Simulation summary

B13C2 (space group R-3m) / DFT-r2SCAN / energy of formation -0.11 eV/atom
Al3CuNi2 (space group Pm, #6) / DFT-PBEsol / energy of formation -0.26 eV/atom